Calculated properties

r2SCAN run on wurtzite AlN co-doped with Mg (16.7% of cation sites) and Hf (16.7% of cation sites), (0001)-oriented film at 0% biaxial strain, single Al32Mg8Hf8N48 special quasirandom structure, monodomain (remark: not checked against measurements) finished: stiffness matrix element C11 = 312 GPa, stiffness matrix element C12 = 137 GPa, stiffness matrix element C13 = 119 GPa, stiffness matrix element C33 = 234 GPa, stiffness matrix element C44 = 101 GPa
r2SCAN-D4//ωB97X-D3(BJ) run on gaseous InH2(NHtBu), name: (tert-butylamido)dihydridoindium (remark: not checked against measurements) finished: ionization energy without geometry relaxation = 8.04 eV, adiabatic ionisation potential (AIP) = 7.44 eV, adiabatic electron affinity (AEA) = 0.54 eV, VDE (anion) = 1.18 eV
PBE0-D3(BJ) on r2SCAN+rVV10 geometries run on amorphous SiOCN with 11 at.% H (Si40O40N18C10H14 model), reaction Si-O + NH3 → Si-NH2 + H-O of one molecule with one Si-O bond, attack at Si bearing 2 O and 2 N, leaving O 2-fold coordinated by Si with a 134° bond angle, one 1.65 Å bond chosen for low TS and product energies (remark: the glass is a bond-switching model) finished: calculated supercell bandgap at the Γ point prior to insertion of the molecule = 6.04 eV, calculated zone-centre energy gap of the cell before the neighbouring molecule reacts = 6.04 eV, calculated HOMO–LUMO gap of the transition-state cell at Γ = 6.19 eV, calculated zone-centre energy gap of the cell at the product geometry = 6.11 eV
ωB97X-D3(BJ) run on MoO2Br2 + H2O → MoO(OH)2Br2 (addition, gas phase) finished: r_H–O (broken bond, product geometry) = 4.10 Å, Mayer bond order of the broken H-O bond in the product = 0.00, new Mo–O bond length in the product = 1.85 Å, Mo-O Mayer BO (bond formed, product) = 1.11, new H–O bond length in the product = 0.97 Å, H-O Mayer BO (bond formed, product) = 0.93
RPBE run on a Si dangling bond (backed by two N and one O) near the interface of Si4O5N2 on Si(001), 1.9 Å into the amorphous Si4O5N2 from interface 1, total charge 0, reaction: Si-H + NH3 → Si-NH2 + H2 (remark: one path at one site in one model; an end point may not be fully relaxed; not checked against measurements) finished: ΔE of the final state (reference: passivated site alone at q = 0 and free NH3) = 0.22 eV
HSE06 run on F on the O site of an amorphous Al2O3 film stacked between Ru(0001) electrodes, in a-Al2O3, 8.2 Å from the outermost atomic plane of the electrode at interface 1, coordinated by 3 Al, 10.5×10¹³ cm⁻² (remark: one site in one model; includes another atom's leaving its site; includes a wider rearrangement of the stack; run without spin; not checked against measurements) finished: formation energy at the Fermi energy of the electrode, using F2 and O2 molecules as chemical potential references = -2.69 eV
r2SCAN ΔSCF on r2SCAN+rVV10 geometries run on hydroxylated monoclinic HfO2(-111), with 2.3 terminal OH and 2.3 bridging OH per nm², Si atom (bonded to 3 O and C, and to O of the surface) of intact adsorbed (3-aminopropyl)triethoxysilane, coverage 0.76 per nm² (remark: not checked against measurements; partly dissociated, with a bond stretched by over 18%; a bond of the surface opens) finished: core-level Si 2p3/2 binding-energy shift (relative to Si bonded to 3 O and C in gaseous APTES) = -0.14 eV, initial-state part of the Si 2p3/2 shift (relative to Si bonded to 3 O and C in gaseous APTES) = 1.11 eV, final-state (screening) part of the Si 2p3/2 shift (relative to Si bonded to 3 O and C in gaseous APTES) = -1.25 eV
rev-vdW-DF2 run on adsorbed (CH3)2NNH2 on Ir(111) with preadsorbed F at 9.7 atoms/nm², 1.03 nm² of surface per periodic cell (remark: this method missed its lab check on clean surfaces) finished: E_ads (negative if bound) = -3.81 eV, adsorption energy difference from the bare surface (positive if weaker) = -1.96 eV
ωB97M-V//ωB97X-D3(BJ) run on electron-attachment-induced fragmentation of vapor-phase SiF(NH2)3 into Si(NH2)3⁻ and neutral F (remark: not checked against measurements) finished: thermodynamic threshold energy at 0 K = 6.28 eV
RPBE//rev-vdW-DF2 run on cleavage of nitrogen from surface-bound CH2C(C)N, with CH2CC and N both staying adsorbed, on Al3Ta(110) terminated by aluminum (remark: not checked against measurements) finished: ΔE_rxn (species adsorbed separately) = 0.45 eV
HSE06 run on h-boron nitride, hydrogen-hydrogen pair (H_{i}–H_{i}), at the measured lattice, charge -1, spin 1/2, about C2h symmetry, nucleus: N with 3 B at 1.43 to 1.50 Å, 2.14 Å from the atom with the most spin, mean of 2 alike (remark: this charge is never the stable one) finished: ¹⁴N isotropic hyperfine coupling constant = -0.69 MHz, ¹⁴N dipolar HFCC A_dip (A∥ = A_iso + 2A_dip) = 0.86 MHz, ¹⁴N NQCC = -0.53 MHz, asymmetry parameter η = 0.20, spin density integrated over the atom's Voronoi cell = 0.010 electrons, l = 1 component of the spin population in the atom's PAW sphere = 0.003 electrons
r2SCAN+rVV10//rev-vdW-DF2 run on reaction H2* + O* → OH* + H* on W(110) (remark: the same calculation in rev-vdW-DF2 missed its lab check) finished: energy barrier measured from the isolated adsorbed reactants = 1.09 eV
PBEsol on HSE06 geometries run on cubic diamond (carbon), substitutional titanium atom (Ti_{C}), charge -1, spin 1/2, about D2d symmetry, nucleus: C with 4 C at 1.54 Å, 4.36 Å from the atom with the most spin, mean of 8 alike finished: isotropic ¹³C hyperfine coupling constant = 4.01 MHz, b(¹³C) (where A∥ = a + 2b) = 0.30 MHz, spin density integrated over the atom's Voronoi cell = 0.002 electrons
ωB97M-V/SMD//B3LYP-D4 run on transition state in the aqueous oxidation of the Ge-Ge bond of GeH2(GeH3)-GeH3 (a cluster model of germanium) by ClO⁻, 3 further explicit waters, etchant at 1 mol/L, one-step oxidation; at this point: 2 Ge-O bonds form, Ge-Ge breaks and O-Cl breaks finished: Ge(central)–Ge(leaving) Wiberg index = 0.72, q_IAO(central Ge) = 0.40 e, partial charge on the leaving germanium from intrinsic atomic orbital analysis = 0.25 e, Wiberg index for the partially formed Ge-O bond = 0.38
r2SCAN run on amorphous In-Zn mixed oxide with a molar In-to-Zn ratio of 1:2, Zn atom (with a share of the trapped electrons; neighbours O at 1.96, 2.06 and 2.07 Å; nearest metal In at 2.62 Å; 2.63 Å from the defect) at interstitial H (charge -1; as a hydroxyl; nearest metals Zn at 2.3 Å, Zn at 2.6 Å, Zn at 2.6 Å, Zn at 2.6 Å and Zn at 2.7 Å) (remark: a learned potential made the glass; it may ionize in a larger cell; metals trap two of the electrons, and in HSE06 such forms are almost never as stable as charge +1) finished: number of s electrons gained within the atom's sphere on introducing the defect = 0.06
r2SCAN+rVV10 on rescaled r2SCAN geometries run on TaN (tantalum nitride) in P-62m finished: formation enthalpy = -1.4 eV per atom; vs lab value: TaN (hexagonal): formation enthalpy = -251 kJ/mol (298 K)